crystal, symmetry, method, result
BiVO3F, P2_1/c, r2SCAN+U, mean spins with what they induce (V) 1 μB
lithium cobalt(II) phosphate, C2/c, r2SCAN+U, mean spins with what they induce (Co) 3 μB
NiTeO4, Imma, r2SCAN+U, mean spins with what they induce (Ni) 2 μB
CaZrFe4Si4, P4/mmm, DFT (r2SCAN), mean spins with what they induce (Fe) 2.45 μB
La3FeAlS7, P6_3, DFT (r2SCAN), mean spins with what they induce (Fe) 3.88 μB
TaNbVMo, F-43m, DFT (r2SCAN), mean spins with what they induce (V) 1.6 μB
GaVSe3, Pnma, DFT (r2SCAN), mean spins with what they induce (V) 2 μB
C6H14Mn2N2O10P2, P2_1/c, r2SCAN+rVV10, mean spins with what they induce (Mn) 5 μB